1. Ge2Mn7 (P-3m1): DFT-PBE calculated bandgap energy 0.00 eV
2. B3O5Rb (Fdd2): DFT-PBE calculated bandgap energy 4.64 eV